Ru2Co4Cu (space group R3m, No. 160) by optPBE-vdW => net magnetic moment 0.8 μB/atom
FePt6Ni (space group P4/mmm, No. 123), (001) biaxial strain, ε = +1% by r²SCAN => net magnetic moment 0.8 μB/atom
Rh2O3(II)-type Fe2O3 (space group Pbcn) by PBEsol => net magnetic moment 0.4 μB/atom; vs lab value: Fe2O3 (γ (spinel structure), Fd-3m): saturation moment per atom = 0.472 μB (1.3 to 4.2 K, ballistic magnetisation)
IrFeBi2O8 (space group Cmmm) by PBEsol => net magnetic moment 0.3 μB/atom
Ni8Li (space group I4/mmm) by HISS => net magnetic moment 0.8 μB/atom
MnNi7 (space group Cmmm), on the lattice of MnPd7 by optPBE-vdW => net magnetic moment 1.1 μB/atom
HfZr3Co4Pt4In4 (space group P-43m, No. 215), parallel spin alignment by PBEsol => net magnetic moment 0.3 μB/atom
LiCrS2 (space group C2/m), at 6 GPa by PBEsol => net magnetic moment 0.0 μB/atom